First-principles data

gas-phase abstraction Hf(N(CH3)2)3Cp + H → Hf(CH3NCH2)(N(CH3)2)2Cp + H2 / ωB97X-D3(BJ) / Hirshfeld stockholder charge on the first product's hafnium atom 0.60 e / d(H–H) of the new bond in the second product 0.76 Å / MBO of the newly formed H–H bond in the second product 1.00